Computed values

amorphous multicomponent oxide with In, Ga and Zn cations in a mole ratio of 3:1:1, O atom (bonded to 3 In and 1 Zn at 2.02 to 2.25 Å), non-defective cell, melt-quench realization 7; r2SCAN with semicore states (remark: such values missed their lab check; a learned potential made the glass); ¹⁷O quadrupole coupling constant (C_Q) 2.62 MHz